Calculated properties

Q: What does DFT-PBEsol give for a (11-20)-oriented Ti2CN surface (R-3m, no. 166) (7.5 Å thick film)?
A: The DOS near EF (about ±0.2 eV) is 0.338 states/eV per atom.

Q: What does PW91 give for a (1 0 0)-oriented Ta2Si surface (I4/mcm, no. 140) (9.2 Å thick film)?
A: The DOS near EF (about ±0.2 eV) is 0.857 states/eV per atom.

Task: estimate the r²SCAN+rVV10 result for a (1 1 1)-oriented Ag surface (12.0 Å thick film).
Answer: DOS near EF (about ±0.2 eV) 0.280 states/eV per atom

Task: estimate the DFT-PBE result for a (1 0 0)-oriented Hf2Si surface (I4/mcm, no. 140) (9.7 Å thick film).
Answer: DOS near EF (about ±0.2 eV) 0.692 states/eV per atom

Q: What does PW91 give for a slab model of the (0001) surface of Mn3Ir (thickness ≈ 8 Å, Mg substituted for the outermost Mn)?
A: The DOS near EF (about ±0.2 eV) is 0.982 states/eV per atom.

Task: estimate the DFT-PBE result for CoPdGe2 (Pmn21).
Answer: DOS near EF (about ±0.2 eV) 0.371 states/eV per atom

Task: estimate the DFT-r2SCAN result for a slab model of the (10-10) surface of Pd (thickness ≈ 14 Å, Ag substituted for the outermost Pd).
Answer: DOS near EF (about ±0.2 eV) 1.760 states/eV per atom

Task: estimate the DFT-PBEsol result for the (111) surface of Ni (Fm-3m) (4.0 Å film).
Answer: DOS near EF (about ±0.2 eV) 1.889 states/eV per atom, DOS spin polarization near EF -81.36 % and maximum site-projected spin moment 0.730 Bohr magnetons

Task: estimate the DFT-PBEsol result for a (0 0 1)-oriented RhCo2 surface (Immm, no. 71) (3.8 Å thick film) (remark: doubtful).
Answer: DOS near EF (about ±0.2 eV) 1.909 states/eV per atom and DOS spin polarization near EF -60.42 %

Task: estimate the rev-vdW-DF2 result for a two-dimensional (2D) nanosheet of WAsBr (Pm, no. 6) (thickness 1 layer) (remark: doubtful).
Answer: DOS near EF (about ±0.2 eV) 0.310 states/eV per atom

Q: What does rev-vdW-DF2 give for Ta2PdSe6 (C2/m)?
A: The DOS near EF (about ±0.2 eV) is 0.167 states/eV per atom.

Task: estimate the DFT-PBE result for a (110) film of PtGa (about 10 Å thick, with Mg for the outermost Ga).
Answer: DOS near EF (about ±0.2 eV) 0.370 states/eV per atom

Q: What does DFT-PBEsol give for the (100) surface of Co6Pd (C2/m) (11.8 Å film)?
A: The DOS near EF (about ±0.2 eV) is 1.163 states/eV per atom, the DOS spin polarization near EF is -77.05 % and the maximum site-projected spin moment is 2.002 Bohr magnetons.

Task: estimate the PBE+rVV10L result for a (10-10)-oriented SiC surface (P63/mmc, no. 194) (7.4 Å thick film).
Answer: DOS near EF (about ±0.2 eV) 0.417 states/eV per atom

Task: estimate the DFT (LDA) result for a slab model of the (100) surface of MnP (thickness ≈ 8 Å, Te substituted for the outermost P).
Answer: DOS near EF (about ±0.2 eV) 0.867 states/eV per atom, DOS spin polarization near EF -21.70 % and maximum site-projected spin moment 2.376 Bohr magnetons

Task: estimate the DFT-PBEsol result for the (110) surface of Fe2PtCo (Pmmm) (8.5 Å film).
Answer: DOS near EF (about ±0.2 eV) 0.887 states/eV per atom, DOS spin polarization near EF -61.26 % and maximum site-projected spin moment 2.927 Bohr magnetons

Task: estimate the RPBE result for a (1 0 0)-oriented D022 TaAl3 surface (5.8 Å thick film).
Answer: DOS near EF (about ±0.2 eV) 0.572 states/eV per atom

Q: What does PBE+D3(BJ) give for InSb3Te6 (Cm, no. 8) (remark: doubtful)?
A: The DOS near EF (about ±0.2 eV) is 0.100 states/eV per atom.

Q: What does DFT-r2SCAN give for a (10-10)-oriented PtSb2 surface (P-3m1, no. 164) (3.5 Å thick film)?
A: The DOS near EF (about ±0.2 eV) is 0.960 states/eV per atom.

Q: What does DFT-PBEsol give for a (1 1 0)-oriented HfCoSi surface (F-43m, no. 216) (8.1 Å thick film)?
A: The DOS near EF (about ±0.2 eV) is 0.750 states/eV per atom and the maximum site-projected spin moment is 0.000 Bohr magnetons.

Task: estimate the DFT-PBEsol result for a (0001)-oriented Ni2In3 surface (P-3m1, no. 164) (5.3 Å thick film).
Answer: DOS near EF (about ±0.2 eV) 0.624 states/eV per atom

Q: What does DFT-PBEsol give for a two-dimensional (2D) nanosheet of 1T-NbS2 (P-3m1, no. 164) (thickness of 5 layers)?
A: The DOS near EF (about ±0.2 eV) is 0.565 states/eV per atom.

Task: estimate the vdW-DF result for a slab model of the (111) surface of Ir (thickness ≈ 11 Å, Pd substituted for the outermost Ir).
Answer: DOS near EF (about ±0.2 eV) 1.140 states/eV per atom

Q: What does PW91 give for a (0 1 0)-oriented Mo3Al surface (Immm, no. 71) (8.8 Å thick film)?
A: The DOS near EF (about ±0.2 eV) is 0.887 states/eV per atom.

Q: What does DFT-r2SCAN give for a (0 0 1)-oriented CuAuSn surface (I4/mmm, no. 139) (12.8 Å thick film) (remark: doubtful: the k-mesh, or the interpolation on it, may be too coarse)?
A: The DOS near EF (about ±0.2 eV) is 0.388 states/eV per atom.

Q: What does rev-vdW-DF2 give for a (1 0 0)-oriented W2MoGe2Si4 surface (Fmm2, no. 42) (4.6 Å thick film)?
A: The DOS near EF (about ±0.2 eV) is 0.615 states/eV per atom.

Task: estimate the DFT-PBE result for C16 Zr2Ni (I4/mcm, no. 140).
Answer: DOS near EF (about ±0.2 eV) 1.089 states/eV per atom

Task: estimate the DFT-PBE result for a (11-20)-oriented MgPb surface (R-3m, no. 166) (5.3 Å thick film).
Answer: DOS near EF (about ±0.2 eV) 0.507 states/eV per atom

Task: estimate the rVV10 result for a two-dimensional (2D) nanosheet of NiGaS2Br2 (Pmm2, no. 25) (thickness of 2 layers).
Answer: DOS near EF (about ±0.2 eV) 0.438 states/eV per atom, DOS spin polarization near EF 22.12 % and maximum site-projected spin moment 0.102 Bohr magnetons

Q: What does DFT-r2SCAN give for a (10-10)-oriented 1T-RhTe2 surface (P-3m1, no. 164) (10.2 Å thick film) (remark: doubtful)?
A: The DOS near EF (about ±0.2 eV) is 0.434 states/eV per atom.

Task: estimate the DFT (LDA) result for a sheet of Ti5AlI2 (I4/mmm) (1 layer).
Answer: DOS near EF (about ±0.2 eV) 1.020 states/eV per atom

Task: estimate the RPBE result for the (010) surface of YNbSi4 (Amm2) (7.3 Å film).
Answer: DOS near EF (about ±0.2 eV) 0.585 states/eV per atom